Within SCAN+rVV10, Zr2Pt3 (Immm) (on the lattice of Nb2Pt3) is found to have an average DOS within approximately ±0.2 eV of the Fermi level of 0.676 states/eV per atom.

Within HSE, B5AlN4P2 (R3) (+0.5% biaxial strain in the (0001) plane) is found to have a computed Eg of 3.35 eV.

YSc3BN5 (Imm2) was studied in HSE, where its computed Eg equals 0.84 eV.

Within rVV10, triclinic C8H8OS2 (P-1) (+0.5% (001) biaxial strain) (remark: doubtful) is found to have a hole effective mass mh* harmonically averaged over directions of 4.470 m_e.

Within DFT-LDA, hexagonal Mo4HfSiN2 (P-6m2) is found to have a V/N of 13.2 A^3/atom.

trigonal Ba3Mg2Cu2Sb4 (P-3m1) was studied in GGA-PBEsol, where its V/N equals 29.5 A^3/atom.

triclinic C6H11NSe5 (P1) (at p = 8 GPa) was studied in rVV10, where its computed Eg (direct) equals 1.087 eV.

cubic lead(IV) sulfide (Fm-3m) was studied in WC, where its average DOS within approximately ±0.2 eV of the Fermi level equals 1.530 states/eV per atom and its average band velocity magnitude at EF equals 3.207 10⁵ m/s.

Within GGA-PBEsol, FeMnPtPd2Ni3 (Pm) is found to have a V/N of 12.7 A^3/atom.

Within GGA-PBEsol, monoclinic Rb3Nb2S11 (C2/c) (lattice fixed to that of K3Nb2S11) is found to have a minimum optical phonon frequency ω_min at the Γ point (imaginary modes negative) of 24.42 1/cm.

Within MEAM (force field), tetragonal Mg2Y3 (P4/mmm) (at p = 6 GPa) is found to have a V/N of 25.0 A^3/atom.

Within r²SCAN, trigonal Pd2In3 (P-3m1) (+2.4% (0001) biaxial strain) is found to have an out-of-plane strain ε⊥ for the (0001) orientation of -1.566 %.